[optB88-vdW] Ti2TaRu3 (Cmmm): N(E) within ~0.2 eV of EF = 0.702 states/eV per atom
[HSE06] (10-10) MgYPd surface (P-62m), 12.8 Å film: N(E) within ~0.2 eV of EF = 0.701 states/eV per atom
[HSE06] (110) Ba2CuZn surface (Amm2), 9.8 Å film: N(E) within ~0.2 eV of EF = 0.761 states/eV per atom
[r²SCAN] (110) Y5Zn surface (P4/mmm), 7.5 Å film: N(E) within ~0.2 eV of EF = 1.578 states/eV per atom
[r²SCAN] Ca3Pd2In3Ge (P-62m), (10-10) surface, 19.7 Å film: N(E) within ~0.2 eV of EF = 0.333 states/eV per atom
[HISS] (10-10) Ta2PdAl3 surface (P6_3/mmc), 4.5 Å film: N(E) within ~0.2 eV of EF = 0.600 states/eV per atom
[r²SCAN] (101) V8Ru surface (I4/mmm), 5.6 Å film: N(E) within ~0.2 eV of EF = 1.315 states/eV per atom
[r²SCAN] (10-10) Ti6PtGe2 surface (P-62m), 6.2 Å film: N(E) within ~0.2 eV of EF = 1.333 states/eV per atom
[r²SCAN] (100) Y3Cu2 surface (Cmmm), 4.4 Å film: N(E) within ~0.2 eV of EF = 1.291 states/eV per atom
[rMS-RPBEl] Sr4ZnIn, (110) film, about 8 Å thick, with Cd for the outermost In: N(E) within ~0.2 eV of EF = 0.909 states/eV per atom
[LDA] Mg2Pt (I4/mcm), (101) surface, 6.3 Å film (remark: doubtful): N(E) within ~0.2 eV of EF = 0.425 states/eV per atom
[HSE06] (010) Mg2Ag3In surface (Cmmm), 13.9 Å film: N(E) within ~0.2 eV of EF = 0.277 states/eV per atom
[TM] (100) CaNi4Ge6 surface (I-42m), 9.4 Å film: N(E) within ~0.2 eV of EF = 0.545 states/eV per atom
[rVV10] NiSe (R-3m), sheet, 3 layers: N(E) within ~0.2 eV of EF = 0.852 states/eV per atom
[r²SCAN] Hf2TiGa2 (P4/mbm): N(E) within ~0.2 eV of EF = 0.464 states/eV per atom, spin polarization near EF = 12.78 %, maximum spin magnetic moment on a single atom = 1.189 μ_B
[rMGGAC] SnSeTe (C2/m), (100) surface, 11.6 Å film (remark: doubtful: the cell's symmetry or starting geometry may have kept it from a lower structure): N(E) within ~0.2 eV of EF = 0.374 states/eV per atom
[v2-sregTM] (001) RuPd2NiGe2 surface (P4_2/nmc), 19.1 Å film: N(E) within ~0.2 eV of EF = 0.865 states/eV per atom
[HSE06] Zr2NbAg (P4/mmm): N(E) within ~0.2 eV of EF = 0.819 states/eV per atom, average Fermi velocity = 4.372 10⁵ m/s
[PBEsol] (010) CrCo5 surface (Cm), 3.7 Å film (remark: doubtful): N(E) within ~0.2 eV of EF = 1.363 states/eV per atom, spin polarization near EF = -57.15 %, maximum spin magnetic moment on a single atom = 1.768 μ_B
[r²SCAN] (010) InAlBSb3 surface (Imm2), 6.2 Å film: N(E) within ~0.2 eV of EF = 0.196 states/eV per atom
[r²SCAN] V (vanadium), film, in (0001) orientation,, about 11 Å thick, with Mn for the outermost V: N(E) within ~0.2 eV of EF = 1.272 states/eV per atom
[optB88-vdW] (110) Ti4RhAg surface (P4/mmm), 4.2 Å film: N(E) within ~0.2 eV of EF = 1.651 states/eV per atom
[LDA] (10-10) Ni6Ge2Si surface (P-62m), 22.2 Å film: N(E) within ~0.2 eV of EF = 0.440 states/eV per atom
[BEEF-vdW] (100) Fe3PtNi2 surface (Pmma), 3.6 Å film: N(E) within ~0.2 eV of EF = 0.971 states/eV per atom, spin polarization near EF = -57.26 %, maximum spin magnetic moment on a single atom = 2.983 μ_B
[r2SCAN+SOC] (101) Sc4ZrRh5 surface (P4/mmm), 12.4 Å film: N(E) within ~0.2 eV of EF = 0.632 states/eV per atom
[SOGGA] CaCuSn (P4/nmm), (100) surface, 4.4 Å film (remark: doubtful): N(E) within ~0.2 eV of EF = 0.589 states/eV per atom
[LDA] Sc3GaO, film, in (110) orientation,, about 13 Å thick (on the ordered crystal's own axes): N(E) within ~0.2 eV of EF = 0.893 states/eV per atom
[HSE06] PrCoGe3 (I4mm): N(E) within ~0.2 eV of EF = 0.270 states/eV per atom, spin polarization near EF = 4.01 %, maximum spin magnetic moment on a single atom = 2.016 μ_B
[r2SCAN+SOC] VIr5 (Cmmm): N(E) within ~0.2 eV of EF = 0.587 states/eV per atom
[HSE06] PdCu8 (I4/mmm): N(E) within ~0.2 eV of EF = 0.217 states/eV per atom
[PBEsol] (001) Ag2CuIn4 surface (C2/m), 5.4 Å film: N(E) within ~0.2 eV of EF = 0.538 states/eV per atom
[r2SCAN+D4] CaZn2Al2 (I4/mmm): N(E) within ~0.2 eV of EF = 0.329 states/eV per atom